First-principles data

Compound & Symmetry & System & Theory & Mean energy to give off all its Ca as a solid by the RPA [eV per Ca atom] \\
\hline
tetragonal CaCo2Si2 & I4/mmm, #139 & reaction: emptying_Ca & the RPA on a reaction (on r2SCAN's orbitals) & 0.68 \\